When the point defect V(Sb)^{0} (site 1 of 2) in GeBi2Sb2Te7 (space group P3m1, trigonal) (36-atom supercell) is calculated with LDA (remark: doubtful), the net spin magnetic moment per cell is 0.356 Bohr magnetons and the largest on-site spin moment is 0.069 Bohr magnetons. When the point defect As(Se) in Hf3S4Se2 (space group P-3m1, trigonal) (substitution level 1/8) is calculated with PBE+D3(BJ) (remark: doubtful: the moment doesn't fit the electron count, so bands are partly filled on this k-mesh), the net spin magnetic moment per cell is 0.542 Bohr magnetons and the largest on-site spin moment is 0.127 Bohr magnetons. We ran PBE on the point defect Cl(O) (site 2 of 4) in hafnium zirconium titanium oxide (HfZrTi2O8) (space group Cmm2, orthorhombic) (substitution level 1/16) and found that its net spin magnetic moment per cell is 0.999 Bohr magnetons and its largest on-site spin moment is 0.298 Bohr magnetons. We ran r2SCAN on the point defect V(P)^{0} in Al3PAs2 (space group I-4m2, tetragonal) (30-atom supercell) and found that its net spin magnetic moment per cell is 0.999 Bohr magnetons and its largest on-site spin moment is 0.047 Bohr magnetons. We ran PBE on the point defect V(Se)^{0} in HfSSe (space group P-3m1, trigonal) (24-atom supercell) (remark: doubtful: the moment doesn't fit the electron count, so bands are partly filled on this k-mesh) and found that its net spin magnetic moment per cell is 1.512 Bohr magnetons and its largest on-site spin moment is 0.494 Bohr magnetons. When the point defect Bi(Sr) in lead strontium titanium oxide (PbSrTi2O6) (space group P4mm, tetragonal) (substitution level 1/4) is calculated with PBE (remark: doubtful: the moment doesn't fit the electron count, so bands are partly filled on this k-mesh), the net spin magnetic moment per cell is 0.555 Bohr magnetons and the largest on-site spin moment is 0.074 Bohr magnetons. We ran PBE on the point defect V(Ge)^{0} in ordered Ge1.5Si1.5N4 (space group P-6, hexagonal) (42-atom supercell) (remark: doubtful: the moment doesn't fit the electron count, so bands are partly filled on this k-mesh) and found that its net spin magnetic moment per cell is 2.846 Bohr magnetons and its largest on-site spin moment is 0.459 Bohr magnetons. When Sn substituting for Sb in Na3Sb (space group Cmcm) (under -1.2% of biaxial strain in the (11-20) plane, 1 in 8) is calculated with LDA, the net spin magnetic moment per cell is 0.995 Bohr magnetons and the largest on-site spin moment is 0.569 Bohr magnetons. We ran LDA on a vanadium dopant on a Ti site in ordered Hf0.5Ti0.5O2 (space group P-421m, tetragonal) (substitution level 1/4) and found that its net spin magnetic moment per cell is 1 Bohr magnetons and its largest on-site spin moment is 0.828 Bohr magnetons. We ran rSCAN on the point defect As(S) in lithium niobium sulfide (Li3NbS4) (space group P-43m, cubic) (x_As = 12.5%) and found that its net spin magnetic moment per cell is 1 Bohr magnetons and its largest on-site spin moment is 0.264 Bohr magnetons. When the point defect In(Ge) (site 3 of 4) in Ge2SiN4 (space group Pm, monoclinic) (substitution level 1/12) is calculated with LDA (remark: doubtful: the moment doesn't fit the electron count, so bands are partly filled on this k-mesh), the net spin magnetic moment per cell is 0.614 Bohr magnetons and the largest on-site spin moment is 0.146 Bohr magnetons. We ran HSE03 on the point defect V(C)^{0} in rhombohedral graphite (C) (space group R-3m, rhombohedral) (32-atom supercell at -0.75% (0001) epitaxial strain) (remark: doubtful) and found that its net spin magnetic moment per cell is 0.000 Bohr magnetons. We ran PBEsol+D3(BJ) on the point defect Pb(In) (next to 1 In and 3 Te) in Ga2In2STe3 (space group P3m1, trigonal) (substitution level 1/8) (remark: doubtful: the moment doesn't fit the electron count, so bands are partly filled on this k-mesh) and found that its net spin magnetic moment per cell is 0.687 Bohr magnetons and its largest on-site spin moment is 0.161 Bohr magnetons. When the point defect As(In)^{0} (next to 3 As and 1 Sb) in GaIn3As2Sb2 (space group R3m, rhombohedral) (32-atom supercell) is calculated with AM05, the net spin magnetic moment per cell is 0.001 Bohr magnetons and the largest on-site spin moment is 0.000 Bohr magnetons. We ran PBEsol on Mn substituting for Li (site 1 of 2) in Li2TaNbO6 (space group R3) (1 in 8) (remark: doubtful: the moment doesn't fit the electron count, so bands are partly filled on this k-mesh) and found that its net spin magnetic moment per cell is 5.256 Bohr magnetons and its largest on-site spin moment is 4.303 Bohr magnetons. We ran r2SCAN+rVV10 on Sn substituting for Nb in NbVO5 (space group Cm) (1 in 4) (remark: doubtful) and found that its net spin magnetic moment per cell is 0.336 Bohr magnetons and its largest on-site spin moment is 0.061 Bohr magnetons. When the point defect N(O) (4-fold site) in indium aluminum oxide (InAlO3) (space group P63/mmc, hexagonal) (substitution level 1/18) is calculated with PBE+D3(BJ), the net spin magnetic moment per cell is 1 Bohr magnetons and the largest on-site spin moment is 0.609 Bohr magnetons. When a neutral Se vacancy (site 3 of 4) in Hf3TiS4Se4 (space group P3m1) (48-atom cell) is calculated with r2SCAN, the net spin magnetic moment per cell is 2 Bohr magnetons and the largest on-site spin moment is 0.514 Bohr magnetons. When Bi substituting for Sn in ilmenite-type ZnSnO3 (space group R-3) (1 in 8) is calculated with PBEsol (remark: doubtful), the net spin magnetic moment per cell is 0.926 Bohr magnetons. We ran PBE on the point defect V(N)^{0} (site 2 of 6) in indium gallium aluminum nitride (InGaAl4N6) (space group P3m1, trigonal) (36-atom supercell) (remark: doubtful) and found that its net spin magnetic moment per cell is 0.121 Bohr magnetons and its largest on-site spin moment is 0.005 Bohr magnetons. We ran LDA on the point defect Sr(Sc) (site 1 of 2) in scandium aluminum nitride (Sc2AlN3) (space group C2/m, monoclinic) (x_Sr = 6.25%) (remark: doubtful) and found that its net spin magnetic moment per cell is 0.006 Bohr magnetons and its largest on-site spin moment is 0.001 Bohr magnetons. We ran RPBE+D3 on the point defect P(Se) (site 1 of 2) in potassium sodium lithium selenide (KNaLi2Se2) (space group P4mm, tetragonal) (+1% equibiaxial strain parallel to (001), P doping level 6.25%) and found that its net spin magnetic moment per cell is 1 Bohr magnetons and its largest on-site spin moment is 0.235 Bohr magnetons. We ran r2SCAN on the point defect V(Mg)^{0} in ordered Mg0.5Zn0.5O (space group P3m1, trigonal) (36-atom supercell) and found that its net spin magnetic moment per cell is 2 Bohr magnetons and its largest on-site spin moment is 0.287 Bohr magnetons. We ran r2SCAN on the point defect V(Nb)^{0} in yttrium niobium oxide (YNbO4) (space group P21, monoclinic) (24-atom supercell) and found that its net spin magnetic moment per cell is 1 Bohr magnetons and its largest on-site spin moment is 0.561 Bohr magnetons. When the point defect Sn(Ga) in calcite-type GaBO3 (space group R-3c, rhombohedral) (substitution level 1/8) is calculated with r2SCAN, the net spin magnetic moment per cell is 1 Bohr magnetons. When the point defect Bi(Pb) in lead zirconium titanium oxide (Pb2ZrTiO6) (space group Pmm2, orthorhombic) (substitution level 1/6) is calculated with r2SCAN+rVV10, the net spin magnetic moment per cell is 0.917 Bohr magnetons and the largest on-site spin moment is 0.284 Bohr magnetons. We ran r2SCAN+D3(BJ) on the point defect Br(S) (site 4 of 4) in ordered GaSe0.5S0.5 (space group P3m1, trigonal) (substitution level 1/12) (remark: doubtful: the moment doesn't fit the electron count, so bands are partly filled on this k-mesh) and found that its net spin magnetic moment per cell is 0.500 Bohr magnetons and its largest on-site spin moment is 0.033 Bohr magnetons. When the point defect As(S) in a sheet of MoSSe (x_As = 25%) is calculated with revTPSS (remark: doubtful), the net spin magnetic moment per cell is 0.274 Bohr magnetons and the largest on-site spin moment is 0.055 Bohr magnetons. We ran PW91 on the point defect Zn(Ga) (site 2 of 3) in gallium niobium nitride (Ga3Nb3N8) (space group Pm, monoclinic) (substitution level 1/6) (remark: doubtful) and found that its net spin magnetic moment per cell is 0.903 Bohr magnetons. When the point defect V(O)^{0} (site 1 of 3) in barium strontium ruthenium oxide (BaSrRu2O6) (space group Imm2, orthorhombic) (30-atom supercell) is calculated with HSE06, the net spin magnetic moment per cell is 12 Bohr magnetons and the largest on-site spin moment is 1.784 Bohr magnetons. We ran r2SCAN on S substituting for N in SrMg2N2 (space group P-3m1) (1 in 12) (remark: doubtful) and found that its net spin magnetic moment per cell is 0.188 Bohr magnetons and its largest on-site spin moment is 0.016 Bohr magnetons. When O substituting for S in MnS (space group R-3m) (1 in 14) is calculated with LDA, the net spin magnetic moment per cell is 0.000 Bohr magnetons and the largest on-site spin moment is 4.370 Bohr magnetons.